formula & case & theory & remark & result \\
\hline
antimony-doped diamond (Fd-3m, 0.781% of C sites substituted, 1.4×10²¹ cm⁻³) & neutral dopants arranged periodically, fixed undoped r2SCAN cell, without spin-orbit interaction & r2SCAN & not checked against measurements & height of the Fermi level above the conduction band bottom 0.260 eV \\
cubic BN (F-43m) with O on 3.12% of the N sites (2.7×10²¹ cm⁻³) & periodic array of neutral dopants, at the undoped r2SCAN lattice, no spin-orbit coupling & HSE06 on r2SCAN geometries & not checked against measurements & ε_F − ε_c for rigid undoped-host bands at matched electron concentration 0.762 eV; Fermi-level density of states N(E_F) for the same number of electrons in rigid host bands 5.7e+21 per eV per cm³ \\